DFT results

GGA-PBEsol gives Sn3PbSe4 (Pm-3m, No. 221) a shear modulus (VRH average) of 30.33 GPa, a polycrystalline Young's modulus (Hill) of 77.29 GPa, a second-order elastic constant C11 of 143.8 GPa, a second-order elastic constant C12 of 13.75 GPa, a second-order elastic constant C44 of 17.18 GPa and a Poisson's ratio (Voigt–Reuss–Hill average) of 0.274.
rev-vdW-DF2 predicts that Al3BN4 (P-43m) has a highest Gamma-point phonon wavenumber of the calculated cell of 756.9 cm-1 and an energy of mixing ΔE_mix (reference states: BN and AlN, both in space group F-43m) of 219.7 meV atom⁻¹.
GGA-PBEsol predicts that Ir substituting for Pt in BaPtSi3 (I4mm) (1 in 5) has a substitution energy of 0.40 eV.
GGA-PBE predicts that Ga8As7S (Cm, No. 8) (two dopants in close proximity) has a computed E_gap (HOMO-LUMO) of 0.025 eV.